First-principles data

Crystal; Case; Method; Remark; Result
α-cristobalite SiO2(101) surface with 4.9 single silanol groups per nm²; "N atom (in C2H7AlN; bonded to 2 H and Al; accepting an H bond from O) of the adsorbed product of the step O-AlEt2* + NH3 → O-AlEt(NH2)* + C2H6 (earlier: AlEt3 monomer binds at O-H and loses Et as C2H6), 0.61 nm⁻² coverage"; r2SCAN+rVV10; the product may have lower forms; "length of the N–H bond 1.01 Å; length of the N–Al bond 1.85 Å; r(H···A) as hydrogen-bond acceptor from O–H 1.62 Å; height h above the top non-H atom of the adsorbate-free slab 1.3 Å"
NH2- and NH-covered beta-phase Si3N4(0001) (6.0 and 6.0 per nm², respectively); "surface N atom (bonded to H and Si, and to Si of the adsorbate; donating an H bond to N; level with the adsorbate-free surface's top heavy atom) beside the adsorbed product of the step N-H* + SiH2Cl2 → N-SiH2Cl* + HCl, 0.67 nm⁻² coverage"; r2SCAN+rVV10; the product may have lower forms; "length of the N–H bond 1.03 Å; length of the N–Si bond 1.74 Å; nitrogen–silicon bond distance to the adsorbate 1.68 Å; r(H···N) as hydrogen-bond donor 1.94 Å"